First-principles data

At the r²SCAN+rVV10 level, the BaTaO₃(310) surface in Pm3̄m, cubic shows a specific surface energy of 1.49 J m⁻². According to r²SCAN, the InAl₂F₇(100) surface in Pmc2₁, orthorhombic has a specific surface energy of 0.15 J m⁻². At the Boltzmann equation in r²SCAN level, Sn₁₇Ge₆ in I4̄3m, cubic (temperature: 300) shows a direction-averaged lattice contribution to the thermal conductivity at room temperature from Boltzmann transport theory at the r2SCAN level of 7.48 W/m-K, a r2SCAN BTE phonon thermal conductivity κph in the direction of poorest heat conduction at room temperature of 7.48 W/m-K, a max/min LTC anisotropy at room temperature (DFT-r2SCAN + BTE) of 1.00, a mean relative spectral width of the phonon modes at room temperature from Boltzmann transport theory at the r²SCAN level of 0.84 % and a fractional contribution of intermode tunnelling to κph at room temperature from the phonon Boltzmann equation in r2SCAN of 2.07 %. At the Boltzmann equation in r²SCAN level, Na2ZnSn4Ge in Cc (temperature: 300) shows a direction-averaged lattice contribution to the thermal conductivity at room temperature from Boltzmann transport theory at the r2SCAN level of 0.99 W/m-K, a r2SCAN BTE phonon thermal conductivity κph in the direction of poorest heat conduction at room temperature of 0.93 W/m-K, a max/min LTC anisotropy at room temperature (DFT-r2SCAN + BTE) of 1.13, a mean relative spectral width of the phonon modes at room temperature from Boltzmann transport theory at the r²SCAN level of 3.20 % and a fractional contribution of intermode tunnelling to κph at room temperature from the phonon Boltzmann equation in r2SCAN of 16.00 %. At the r²SCAN level, ScO in P6̄m2, hexagonal shows a mass density of 4.46 g/cc and a cohesive energy per atom of 6.40 eV per atom. According to GGA-PBEsol, La₂Zn₅Si₃ in P4mm, tetragonal has a formation energy from the elements of -0.49 eV per atom. At the Boltzmann equation in PET-MAD, on a structure that the potential relaxed and DFT didn't level, AgCu₃O₂ in R3̄m, rhombohedral (temperature: 300) shows a direction-averaged lattice thermal conductivity at room temperature from the phonon BTE with a machine-learning interatomic potential of 2.83 W/m-K, a lattice thermal conductivity along the most conductive direction at room temperature from the Boltzmann transport equation with a machine-learned potential of 3.38 W/m-K, a smallest eigenvalue of κ_lat (ML potential, phonon BTE, T = 300 K) of 2.55 W/m-K, a max/min LTC anisotropy at room temperature (MLIP-BTE) of 1.32, a mean lattice contribution to the thermal conductivity at room temperature with all elements monoisotopic (Boltzmann equation, machine-learnt potential) of 2.84 W/m-K and a mode-averaged relative phonon linewidth ⟨Γ/ω⟩ (MLFF + BTE, 300 K) of 3.13 %. According to r²SCAN+rVV10, K2Nd3Te2Se2S in R3m has a volume per atom of 31.1 Å^3/atom. According to r²SCAN+rVV10, CaO₂ in Pa3̄, cubic has an elastic shear modulus of 14 GPa and a Young modulus of 40 GPa. At the r²SCAN+D4 with independent particles and HSE06's gap level, GaGeSe in P3̄m1, trigonal shows a polarization anisotropy of the absorption onset of 1.06 eV, a theoretical maximum solar cell efficiency for a film 500 nm thick of 18.9 %, an ε∞ (IPA) of 9.29 and an α(589 nm) of 2.99 per μm. According to r²SCAN, HfTaWB₂ in P4/mbm, tetragonal has a volume per atom of 12.7 Å^3/atom. At the r²SCAN level, the Rb₂Sn₂O₃(001) surface in Pmmn, orthorhombic shows a VBM depth below vacuum of 3.37 eV. At the r²SCAN level, the Fe₂SiS₄(100) surface in P4̄2m, tetragonal (remark: may be polar) shows a specific surface energy of 0.63 J m⁻². According to r²SCAN, BeCo₂O₄ in P6₃mc, hexagonal has a volume per atom of 8.1 Å^3/atom. According to r²SCAN, BaZnClF₃ in Cmc2₁, orthorhombic has a magnetization M of 0.00 Bohr magnetons per atom. At the r²SCAN level, Lu₂Ir₅InB₂ in Cmmm, orthorhombic shows a formation energy from the elements of -0.66 eV per atom. According to r²SCAN, the (011) surface of Hg3V2O6 in P-1 (remark: perhaps lowered by a distortion) has a specific surface energy of 0.26 J m⁻². At the r²SCAN level, Y2Ti2O7 in P21 shows a formation energy from the elements of -3.65 eV per atom. In the lab, Y2Ti2O7 (Fd-3m) shows a formation enthalpy of -3874 kJ/mol (298 K). According to r²SCAN, MoZn₃Ga₃ in R3, rhombohedral (remark: the magnetic order is undecided) has a max. atomic moment of 0.06 Bohr magnetons, a magnetisation μ0M of 0.01 T, an unsigned degree of spin polarisation at EF of 16 % and an energy by which FM order is favored over the best competing order of 0.2 meV per magnetic atom. At the Boltzmann equation in PET-OMat, on a structure that the potential relaxed and DFT didn't level, MgNiO₂ in Fd3̄m, cubic (temperature: 300) shows a 4-phonon scattering normalised by total scattering for heat-transporting modes at room temperature (phonon Boltzmann equation, MLFF) of 4.8 %, a Λ50 at room temperature (phonon BTE, MLIP) of 63.3 nm, a lattice contribution to the a-axis thermal conductivity at room temperature (MLFF + BTE) of 18.66 W/m-K, a lattice thermal conductivity κb at room temperature from BTE calculations with an ML potential of 18.66 W/m-K and a c-axis lattice thermal conductivity at room temperature from the Boltzmann transport equation with a machine-learned potential of 18.66 W/m-K. According to GGA-PBEsol, Zr₃Ti₂Ir₃ in P6₃/mcm, hexagonal has a magnetization M of 0.00 Bohr magnetons per atom. According to GGA-PBEsol, the (110) surface of fluorite-type CuAl2 in Fm-3m has a work function φ of 4.58 eV. At the GGA-PBEsol level, CoNi₂Pt in P4/mmm, tetragonal shows a phonon-limited resistivity along the most conductive direction at room temperature of 2.93 μΩ·cm, an average transport spin polarization P (phonon scattering only) of 83 %, a magnitude of the mean spin polarization P of the phonon-limited conductivity of 83 % and a maximum spin polarization of the phonon-limited current over all directions of 83 %. According to r²SCAN, PdPt₂Al₆ in P3̄m1, trigonal has a volume per atom of 17.1 Å^3/atom. According to r²SCAN, Hf2ZrO in Cc has a calculated energy band gap of 0.00 eV. At the r²SCAN+rVV10 level, the ordered Cd₀.₅Zn₀.₅Br₂(101) surface in I4₁cd, tetragonal (remark: may be polar) shows a specific surface energy of 0.37 J m⁻². At the r²SCAN+U level, LaCr₃O₆ in Pnma, orthorhombic (temperature: 600) (remark: without scattering by spins) shows a lattice thermal conductivity along the most conductive direction at 600 K (BTE, r2SCAN+U) of 5.11 W/m-K, an average lattice thermal conductivity of the isotopically pure crystal at 600 K (BTE, r2SCAN+U) of 3.88 W/m-K, a κph,a (600 K, r2SCAN+U BTE) of 3.26 W/m-K, a lattice thermal conductivity along the b axis at 600 K (BTE, r2SCAN+U) of 5.11 W/m-K and a κph ∥ c (600 K, BTE, r2SCAN with Hubbard U) of 2.96 W/m-K. At the HSEsol level, chalcopyrite ZnSiSb₂ shows a calculated energy band gap of 1.16 eV. At the r²SCAN level, Mg5PdSi in P4/mmm shows a mass density of 3.15 g/cc, an energy relative to competing phases of 73 meV/atom, a cohesive energy per atom of 2.73 eV per atom and an electronic density of states at the Fermi level N(EF) of 0.23 per eV per atom. At the r²SCAN level, Ta₄ReRu in Cmmm, orthorhombic shows a magnetization M of 0.00 Bohr magnetons per atom. According to strained cells' levels (r²SCAN, without spin-orbit coupling), ordered Sn₃As₃.₅P₀.₅ in C2, monoclinic (temperature: 900, bands: hse06, carriers: holes, doping: 19) has a hole deformation potential Ξh of 1.3 eV. According to r²SCAN, the LiAgGa₂Se₄(100) surface in I4̄, tetragonal has a specific surface energy of 0.53 J m⁻².